Computed values

crystal	case	theory	remark	harmonic O-H stretch wavenumber [cm-1]	O-H bond length [Å]	Bader charge of H [e]
amorphous InGaZnO₄ containing an H_i defect	q = -1, hydroxyl, r(O–Zn) = 1.93 Å, r(O–Ga) = 1.96 Å, r(H···O) = 1.58 Å for the next-nearest O	r2SCAN	a learned potential made the glass; this method's wavenumbers just missed their lab check	3108	0.992	0.61